DFT results

amorphous phase of In-Ga-Zn-O with 2:1:2 cation stoichiometry, O atom (bonded to 3 In and 1 Zn; 3.17 Å from the defect) at an O vacancy (charge +2; the missing O was bonded to 2 In and 1 Zn; nearest metals In at 2.2 Å, In at 2.3 Å, Zn at 2.5 Å, Zn at 2.9 Å and Ga at 3.5 Å) | LAK on r²SCAN geometries (remark: such values missed their lab check; a learned potential made the glass) | ¹⁷O C_Q 2.23 MHz
an O dangling bond (backed by one Si) with added H near the interface of amorphous SiO2 on monolayer MoS2, 0.7 Å into the amorphous SiO2 from interface 2 | r²SCAN+rVV10 (remark: one site in one model; includes a wider rearrangement of the stack; the defect moves or rebonds away from this site; a lower structure may be missing; the same calculation in HSE06 missed its lab check) | binding energy (positive if bound) relative to interstitial H 5.1 Å into the amorphous SiO2 (Fermi level at the VBM of monolayer MoS2) 2.15 eV
ordered Hf0.5Zr0.5O2 (space group Pc, #7), carbon on the oxygen site next to hydrogen at an interstitial site, O site, 1 Hf + 2 Zr neighbours at a mean 2.11 Å, net moment 0 μB at charge +1 and 1 μB at charge 0 | DD-r²SCAN + one-dimensional multiphonon theory with HSE06 coupling (remark: a lower electronic state was found; one charge is never the lowest (negative U); one vibration describes it poorly; from an extrapolated curve; near or past the s-wave limit, so it only shows fast capture; such values missed their lab check badly, and real capture can be far faster) | electron capture cross section by direct multiphonon emission at 300 K for the defect in charge state +1 4.5e-13 cm²
amorphous phase of In-Ga-Zn-O with 3:1:1 cation stoichiometry, O atom (bonded to 4 In at 2.13 to 2.25 Å), non-defective cell, melt-quench realization 8 | LAK on r²SCAN geometries (remark: such values missed their lab check; a learned potential made the glass; the sign means little, as η is near 1) | ¹⁷O C_Q -2.55 MHz
wurtzite AlN (space group P63mc), Hf on Al's site next to Zr on Al's site, in its lowest form at each charge | r²SCAN (remark: not checked against measurements) | relaxation volume ΔV_rel of the +1 charge state, Fermi energy at the valence band edge 18.0 Å3 | V_rel (q = +1, E_F = CBM) 24.8 Å3 | strain derivative of the defect formation energy, dE_f/dε, for biaxial tension in the (001) plane, q = +1, E_F at the VBM -302 meV/% | lowest slope of formation energy vs. tensile strain among defect orientations, uniaxial stress along [100], charge +1, Fermi level at the valence band maximum -123 meV/% | max. dE_f/dε over orientations (uniaxial stress ∥ [100], tensile ε > 0, q = +1, E_F = E_VBM) -85 meV/%
low-density amorphous InGaZnO4 (5.53 g/cm³), O atom (of a hydroxyl; neighbours In at 2.13 Å (which has 6 O), In at 2.13 Å (5 O); H at 0.972 Å; 0.97 Å from the defect) at interstitial H (charge +1; as a hydroxyl; nearest metals In at 2.6 Å, In at 2.7 Å, Zn at 2.8 Å, Zn at 3.0 Å and In at 3.1 Å) | LAK with a full core hole on r²SCAN geometries (remark: such values missed their lab check; a learned potential made the glass) | O K-edge XAS onset shift vs. the same atom in the defect-free structure 2.28 eV | E_centroid(with defect) − E_centroid(without defect) for the same atom's O K-edge absorption 0.91 eV
m-HfO2, tungsten on the hafnium site next to a vacant oxygen site, on O bonded to 4 Hf at 2.20 Å on average, magnetization 2 μB per cell at charge +2 and 1 μB per cell at charge +1, not the lowest-energy form at charge +2 | r²SCAN + one-dimensional multiphonon theory with HSE06 coupling (remark: other routes probably dominate; such values missed their lab check badly, and real capture can be far faster) | electron capture cross section by direct multiphonon emission at 300 K for the defect in charge state +2 4.3e-19 cm²
the reaction Co(iPr-amd)2(g) → Co(s) + 2 CH3CN(g) + 5 C2H4(g) + 2 HCN(g) + 3 H2(g), iPr-amd: N,N'-diisopropylacetamidinate | rev-vdW-DF2 (remark: this method missed its lab check, putting depositions too far uphill) | ΔE_elec of reaction 9.74 eV | Gibbs free energy of reaction at 200 °C and 1 bar partial pressure of each gas 0.14 eV | Gibbs free energy of reaction at 300 °C and 1 bar partial pressure of each gas -1.56 eV | Gibbs free energy of reaction at 400 °C and 1 bar partial pressure of each gas -3.26 eV
4H-SiC(11-20) with an overlayer of SiO2, C atom (bonded to 1 C at 1.56 Å and 3 Si at 1.92 to 1.95 Å; 1.7 Å from the defect's centre; 5.5 Å into the 4H-SiC from the interface) at a Si vacancy (charge +1; spin moment 1 μB; 6.8 Å into the 4H-SiC from the interface) in a stack | r²SCAN ΔSCF on HSE06 geometries (remark: atoms' shifts narrowly missed their lab check; one small model of the interface; the mean of any spin-split line; atoms move off their sites) | C 1s binding energy shift with respect to the same atom without the defect 1.09 eV
C interstitial located at the Sigma 11 (113)[1-10] symmetric tilt boundary in fluorite CoSi2, solute concentration at the boundary of 1 atom/0.94 nm² | r²SCAN (remark: not checked against measurements; it's nearly two separate defects in one place; on the faces it's nearly two separate defects; the host has moments that may be an artifact; the fracture surfaces are metastable) | free-surface segregation energy from its most stable form, which pushes one Co off its site into an interstice, in bulk CoSi2 (negative if bound) (solute left where the cleavage finds it) -0.48 eV
a single Mn adatom on Al(111) under 3% of biaxial compression | RPBE (remark: the same calculation in r2SCAN+rVV10 missed its lab check on metal adatoms) | E_ad, free-atom reference (negative for exothermic adsorption) -1.717 eV
Ge(C7H4O3)(OH)4²⁻ ion in water solution, octahedral, singlet, ligand bound by 1 carboxyl O and 1 phenolic O; ligand, in any protonation state: salicylate | B3LYP-D4/C-PCM with 12 explicit outer waters | mean Ge–O bond length to the ligand's phenol group 1.931 Å | average Ge–O(carboxyl) bond length 1.961 Å | mean Ge–O(hydroxo) distance 1.889 Å | count of donated hydrogen bonds to outer-sphere water 1 | number of hydrogen bonds donated to the solute by outer-shell water molecules 9
polar orthorhombic (Pca21) HfO2 with Al on 6.25% of the cation sites and Mo on 3.12% of the cation sites, stress-free, one quasi-random Hf29Al2MoO64 cell | r²SCAN+rVV10 (remark: not checked against measurements; uncertain, as one strain is very soft) | arithmetic mean of the Voigt and Reuss bulk moduli 196 GPa | G_H 108 GPa
amorphous-phase TiO2, reaction Ti-O + H2S → Ti-SH + H-O of one molecule with one Ti-O bond, single typical site: bond length 1.96 Å, Ti under attack with 6 O neighbors, departing O with 3 Ti neighbors and angles to the bond of 99° and 102° | r²SCAN on r²SCAN+rVV10 geometries (remark: barely checked against measurements; a learned potential made the glass; other bonds change too; probably about 0.2 eV too low, to judge by coupled cluster on molecules; the search is unsure in glasses with a metal; the attacked bond doesn't fully break) | energy of the transition state with respect to the separated reactants (free molecule and glass) 3.74 eV | energy barrier relative to the most stable pre-reaction complex at the bond 0.79 eV
a-SiO2 with OH coverage of 4.1 nm⁻², Si atom (in C2H5OSi; bonded to O, and to 3 O of the surface) of the adsorbed product of the step O-H* + (O)2Si(OEt)2* → (O)3Si(OEt)* + EtOH (earlier: Si(OEt)4 binds at O-H and loses OEt as EtOH, then the grafted group loses OEt as EtOH to another O-H), adsorbed at a surface density of 0.69 × 10¹⁴ per cm² | HSE06 ΔSCF on r²SCAN+rVV10 geometries (remark: its lab check passed, but had no case like this; one small patch, and a learned potential made the glass; the surface is metastable, as it has a lower form; the product may have lower forms) | Si 2p3/2 BE (vs. E_vac of the adsorbate-free surface, one-point calibration to experiment) 108.84 eV | Si 2p3/2 binding energy shift relative to the substrate peak -0.07 eV
β-Si3N4(0001) with surface densities of 6.0 nm⁻² for NH2 and 6.0 nm⁻² for NH, band of the bend of CH bonded to two C (mixed with the C-C stretch of CH bonded to two C; the 2nd highest in wavenumber of 9 such; one mode per cell) at the reacting site after the step N-H* + SiPh(OMe)3 → N-SiPh(OMe)2* + MeOH, cell area 1.5 nm² | rev-vdW-DF2 (remark: such values missed their lab check in r2SCAN+rVV10; the product may have lower forms) | wave number (harmonic) 1418 cm-1
the reaction Hf(MeCp)(CH3)* → Hf(CH3)* + (MeCp)* on Si-terminated HfSi(210) (axes b < c < a) | optB88-vdW//rev-vdW-DF2 (remark: this method puts whole depositions too far uphill) | reaction energy at infinite separation of the adsorbed species 1.39 eV
near-interface H interstitial in Si3N4/Si(111), depth of 0.9 Å in amorphous Si3N4 from interface 1, 1 N neighbor(s) in charge state +1, 1 N neighbor(s) in charge state -1 | r²SCAN (remark: one site in one model; one charge is only metastable; the H stays a proton, with its electrons on the stack's own atoms; the same calculation in HSE06 missed its lab check) | ε(+1/0) − E_VBM, Si 1.37 eV | ε(+1/-1) − E_VBM, Si 1.05 eV
bare Pt(111) surface, O atom (bonded to C, and to Pt of the surface; accepting an H bond from O) of intact adsorbed hexafluoroacetylacetone (enol), adsorbed at a surface density of 0.94 × 10¹⁴ per cm² | r²SCAN ΔSCF on r²SCAN+rVV10 geometries (remark: not checked against measurements) | core-level O 1s binding-energy shift (relative to O bonded to C in gaseous Hhfac, after adding the adsorbate-free surface's work function) -2.90 eV | initial-state part of the O 1s shift (relative to O bonded to C in gaseous Hhfac, after adding the adsorbate-free surface's work function) 0.28 eV | final-state (screening) part of the O 1s shift (relative to O bonded to C in gaseous Hhfac, after adding the adsorbate-free surface's work function) -3.18 eV
hydroxylated (0001) surface of α-Al2O3 at a bridging OH coverage of 15.3 nm⁻², band of the bend of OH bonded to two Al and Ti (mixed with the bend of OH bonded to two Al; the 3rd highest in wavenumber of 4 such; one mode per cell) at the reacting site after the step O-SiMe3* + TiCl4 → O-TiCl3* + SiMe3Cl (earlier: SiMe3(NMe2) binds at O-H and loses NMe2 as HNMe2), cell area 1.4 nm² | r²SCAN+rVV10 (remark: the product may have lower forms) | assigned motion's contribution to the vibrational band 54 %
amorphous In-Ga oxide (In:Ga = 1:2), O atom (bonded to 3 Ga; 2.58 Å from the defect) at an O vacancy (charge +2; the missing O was bonded to 1 In and 2 Ga; nearest metals In at 2.1 Å, Ga at 2.2 Å, Ga at 2.4 Å, Ga at 3.0 Å and Ga at 3.7 Å) | LAK on r²SCAN geometries (remark: such values missed their lab check; a learned potential made the glass; includes a lasting rearrangement of the glass) | ¹⁷O C_Q 5.63 MHz
gas-phase ion-pair formation e⁻ + V(NMe2) → V⁻ + NMe2⁺ (rearranged) + e⁻ | r²SCAN-D4//ωB97X-D3(BJ) (remark: not checked against measurements) | minimum energy thermochemically required for the reaction at 0 K 8.57 eV
amorphous In-Ga-Zn oxide (In:Ga:Zn = 5:1:6), O atom (bonded to 2 In and 1 Zn at 1.82 to 2.10 Å), defect-free, quenched sample 5 | r²SCAN with semicore states (remark: such values missed their lab check; a learned potential made the glass) | ¹⁷O C_Q 4.00 MHz
shorted metal-ferroelectric-metal structure of Pca2_1 HfO2(111) with Ru(0001) as top and bottom electrodes, 6 cation planes thick, hcp Ru strained to fit the film, abrupt single-domain model, polarization counted from cubic fluorite, polarized from bottom to top, with one O vacancy just above cation plane 4 from the bottom (by its place in the cubic fluorite), on a site that is threefold in the bulk, one per 45 Å², neutral cell, planes counted from the interface that the polarization points away from | r²SCAN+rVV10 (remark: not checked against measurements; the defect may be spread over several sites) | mean net Bader charge on the cations of cation layer 1 2.54 e | mean net Bader charge on the cations of cation layer 2 2.65 e | mean net Bader charge on the cations of cation layer 3 2.67 e | mean net Bader charge on the cations of cation layer 4 2.65 e | mean net Bader charge on the cations of cation layer 5 2.65 e | mean net Bader charge on the cations of cation layer 6 2.46 e
In2SeTe2 quintuple layer of α-In2Se3 type (Te-In-Se-In-Te from the top), fixed-lattice uniform reversal | DFT-LDA (remark: not checked against measurements; the gap closes away from the polar form, so it's sensitive to the k-mesh) | switching barrier 99.80 meV per 5-atom cell
diffusion of the interstitial O along the coincidence interface of tetragonal MoSi2(110) with N-terminated wurtzite AlN(000-1), coincidence-site match of 4:9 surface cells, θ = 0.1°, AlN strain -2.8%, -3.1% | RPBE (remark: the same calculation in r2SCAN missed its lab check; an idealized interface) | defect segregation energy, E_seg, from the MoSi2 bulk to the boundary (negative for attraction) -4.15 eV
layered h-GaN (constrained flat) with 18.8 cat.% Ca and charge-compensating nitrogen vacancies (6.25% of N sites), no applied stress, one SQS realization with cell contents Ga39Ca9N45 | HSE06 on r²SCAN+rVV10 geometries (remark: this method missed its lab check) | theoretical band gap E_g (counting any defect levels) 1.33 eV
otherwise unpassivated InSb(110) surface, reaction Cl* + H* → HCl(g) (recombinative desorption) at two bonded surface atoms (In-Cl and Sb-H), 1.80 nm² surface cell | transition-state theory on rev-vdW-DF2//r²SCAN+rVV10 (remark: r2SCAN+rVV10 missed its lab check on barriers) | log10(k/s⁻¹) at 300 °C 4.9 | log10(k/s⁻¹) at 400 °C 6.1 | log10(k/s⁻¹) at 500 °C 7.0
hydroxylated wurtzite ZnO(0001) with 5.6×10¹⁴ cm⁻² bridging OH groups, reaction O-Sn(iPr)(NMe2)2* + H2O → O-Sn(iPr)(NMe2)(OH)* + HNMe2 (co-reactant's ligand exchange; following O-H* + Sn(iPr)(NMe2)3 → O-Sn(iPr)(NMe2)2* + HNMe2; the grafted Sn is bonded to one O and one OH of the surface), 1.08 nm² surface cell | RPBE//r²SCAN+rVV10 (remark: r2SCAN+rVV10 missed its lab check on barriers; a higher saddle may lie on the way; a lower path may exist; the barrier may be largely the molecule's release from another site; the polar slab has an unscreened field) | activation energy with respect to the adsorbed reactant 0.66 eV | ΔE_TS with reactants at infinite separation as reference 0.12 eV | activation energy of the reverse reaction starting from the adsorbed products 0.93 eV
amorphous HfO2 on amorphous InGa3Zn2O8, In atom (bonded to 6 O at 2.03 to 2.39 Å; 0.9 Å from the defect's centre; 2.3 Å into the amorphous InGa3Zn2O8 from the interface) at a Ga vacancy with added H (charge +1; spin moment 1 μB; 1.4 Å into the amorphous InGa3Zn2O8 from the interface) in a stack | HSE06 ΔSCF (remark: atoms' shifts narrowly missed their lab check; one small model of the interface; the mean of any spin-split line; includes a wider rearrangement of the stack; atoms move off their sites; the passivant doesn't stay bonded at the defect) | In 3d chemical shift from the average binding energy in the bulk-like region of the amorphous InGa3Zn2O8 in the absence of the defect 0.15 eV
the transition state for diffusion of S into the stepped Rh(211) surface, 1.4 S atoms/nm², between its most stable site on the surface and that up to 2.15 Å deep | rev-vdW-DF2 (remark: rough, as the saddle is mainly a motion of other atoms; the saddle leads to a state with a displaced host atom) | lower transverse-mode frequency of sulfur in the rigid-lattice approximation 252 cm-1 | higher frequency of the two S modes orthogonal to the reaction coordinate in a rigid host 406 cm-1
PdSi (space group Pnma, #62), free-standing (100) slab, 0.56 nm thick,, 8-atomic-layer slab, Si-terminated on both sides, unrelaxed spacing of 0.97 Å to the subsurface Pd layer | r²SCAN (remark: not checked against measurements) | excess energy with respect to bulk at 0 K 0.536 eV atom⁻¹ | excess energy normalized by the nominal surface area at 0 K 1.62 J/m2